Simulation summary

molybdenum(III) iodide in #193, at T = 300 K / r2SCAN+U+rVV10 / 50% thermal conductivity accumulation frequency: 27 cm^-1 / 90% thermal conductivity accumulation frequency: 110 cm^-1
Mg2Ni2Ta2O9 in P-3c1, at 600 K / r2SCAN+U / 50% thermal conductivity accumulation frequency: 67 cm^-1 / 90% thermal conductivity accumulation frequency: 125 cm^-1
SmMg2H7 in P41212, at 300 K / r²SCAN / 50% thermal conductivity accumulation frequency: 57 cm^-1 / 90% thermal conductivity accumulation frequency: 306 cm^-1
HfTaMoO6 in P-31c, at 600 K / r2SCAN+U / 50% thermal conductivity accumulation frequency: 56 cm^-1 / 90% thermal conductivity accumulation frequency: 212 cm^-1
gadolinium aluminium borate in #155, at T = 600 K / r²SCAN / 50% thermal conductivity accumulation frequency: 126 cm^-1 / 90% thermal conductivity accumulation frequency: 328 cm^-1
BeSnAsP in Cc, at 600 K / r²SCAN / 50% thermal conductivity accumulation frequency: 48 cm^-1 / 90% thermal conductivity accumulation frequency: 98 cm^-1
K4ZrTe4 in P42/nmc, at 300 K / r2SCAN+rVV10 / 50% thermal conductivity accumulation frequency: 17 cm^-1 / 90% thermal conductivity accumulation frequency: 47 cm^-1
CdMg4S5 in #119, at T = 300 K / r²SCAN / 50% thermal conductivity accumulation frequency: 71 cm^-1 / 90% thermal conductivity accumulation frequency: 161 cm^-1
Cs2NaYSb2 in Ibam, at 300 K / r2SCAN+rVV10 / 50% thermal conductivity accumulation frequency: 25 cm^-1 / 90% thermal conductivity accumulation frequency: 70 cm^-1
Ag2NiPdO4 in P2/m, at 300 K / r2SCAN+U / 50% thermal conductivity accumulation frequency: 74 cm^-1 / 90% thermal conductivity accumulation frequency: 213 cm^-1
Nb2ZrZnO8 in #3, at T = 600 K / r²SCAN / 50% thermal conductivity accumulation frequency: 72 cm^-1 / 90% thermal conductivity accumulation frequency: 330 cm^-1
CoSr2N2 in #139, at T = 300 K / r²SCAN / 50% thermal conductivity accumulation frequency: 88 cm^-1 / 90% thermal conductivity accumulation frequency: 151 cm^-1
cubic ZnIn2S4 in Fd-3m, at 600 K / r²SCAN / 50% thermal conductivity accumulation frequency: 33 cm^-1 / 90% thermal conductivity accumulation frequency: 94 cm^-1
KNiP3O9 in R3, at 600 K / r2SCAN+U / 50% thermal conductivity accumulation frequency: 69 cm^-1 / 90% thermal conductivity accumulation frequency: 582 cm^-1
Sn2CdBeAs4 in #82, at T = 300 K / r2SCAN+rVV10 / 50% thermal conductivity accumulation frequency: 39 cm^-1 / 90% thermal conductivity accumulation frequency: 85 cm^-1
VMgO2 in #227, at T = 300 K / r2SCAN+U / 50% thermal conductivity accumulation frequency: 92 cm^-1 / 90% thermal conductivity accumulation frequency: 240 cm^-1